Calculated properties

In experiments on Al2Te3 (phase not stated), the band gap is 2.5 eV. GGA-PBEsol predicts that Al2Te3 in I4_1md has a computed energy gap of 1.56 eV.
DFT-LDA predicts that Cs2NaNbOF5 in I4mm (-0.5% uniaxial strain parallel to [110]) has an electronic density of states near the Fermi level (within about 0.2 eV) of 0.542 states/eV per atom.
LDA (VWN) gives Re6CoNi in P-6m2 (lattice fixed to that of Cu6CoNi) an electronic density of states near the Fermi level (within about 0.2 eV) of 0.701 states/eV per atom.
PBEsol+SOC gives Fe2PtPdNi4 in P4/mmm an electronic density of states near the Fermi level (within about 0.2 eV) of 0.807 states/eV per atom, a maximum spin magnetic moment on a single atom of 3.009 μB and a maximum absolute site-resolved orbital moment m_orb of 0.075 μB.
PET-OMat-S (machine-learned potential) predicts that tetragonal Mo2B in I4/mcm (+1% biaxial strain in the (001) plane, other dimensions held) has a strain energy E_s of 4.698 meV per atom and an avg. in-plane stress (+ = tension) of 6.004 GPa.
HSE06 hybrid DFT predicts that SrNiBr6 in R-3 has a computed lowest direct bandgap of 1.413 eV, a Voigt–Reuss–Hill shear modulus of 7.58 GPa, an E_VRH of 20.26 GPa, an elastic stiffness coefficient c11 of 29.65 GPa, an elastic stiffness coefficient c12 of 12.10 GPa and an elastic stiffness coefficient c13 of 16.80 GPa.
r2SCAN meta-GGA predicts that Sn2Sb2Te3S2 in Cm (ε_biax = -4.5% in the (100) plane, all other strains zero) has a strain energy E_s of 35.98 meV per atom and an avg. in-plane stress (+ = tension) of -4.781 GPa.
DFT-LDA gives ZrPtSe4 in P2/m a computed energy gap of 0.00 eV.